Computed values

Calculations on Al on Zr's site near the interface of amorphous ZrO2 on amorphous Al2O3 (0.7 Å into the amorphous ZrO2 from interface 1, at a site bonded to 7 O) with r²SCAN (remark: one site in one model; one charge is only metastable; includes a wider rearrangement of the stack; not converged with the cell's size; the same calculation in HSE06 missed its lab check) yield a (0/-1) charge transition level above the a-ZrO2 VBM of -0.01 eV.

With r²SCAN, we obtain for an O vacancy with added N near the interface of amorphous ZrO2 on amorphous SiO2 (0.3 Å into the amorphous ZrO2 from interface 1) (remark: one site in one model; a metastable level in HSE06; the glass itself may hold the carrier; the defect moves or rebonds away from this site; includes a wider rearrangement of the stack; the same calculation in HSE06 missed its lab check) a (+2/+1) charge transition level above the a-ZrO2 VBM of 0.47 eV.